Ta4CoSi (#97), -0.8% uniaxial strain along [110] / DFT-PBEsol / volume 15.4 Å³ per atom
YTi2N3 (#164) / PET-OMat-S (machine-learned potential) / volume 11.0 Å³ per atom
L21 MnNi2Ga / N12 / volume 11.6 Å³ per atom
ZrNb2CN2 (#139) / DFT-PBEsol / volume 11.2 Å³ per atom